V14Mo14O76Te in R3 by HSE06 => calculated band gap 1.36 eV
Ba3In2O5Cl2 in I4/mmm, No. 139 by r²SCAN => calculated band gap 2.17 eV